PBE predicts that Nb6InSn (Pm-3, #200) has a crystallographic density D_x of 8.71 g/cm3, a cohesive energy per atom of 6.00 eV/atom and a DOS(E_F) of 1.86 per eV per atom. r2SCAN predicts that KMnO2 (P-4m2, #115) has a crystallographic density D_x of 2.90 g/cm3, a cohesive energy per atom of 4.17 eV/atom and a DOS(E_F) of 0.14 per eV per atom. PBEsol predicts that TbS2 (P21/c) has a crystallographic density D_x of 6.34 g/cm3 and a DOS(E_F) of 0.01 per eV per atom. r2SCAN gives HfOsGe (P-62m) a crystallographic density D_x of 15.00 g/cm3, an energy relative to competing phases of 26 meV atom⁻¹, a cohesive energy per atom of 6.76 eV/atom and a DOS(E_F) of 0.39 per eV per atom.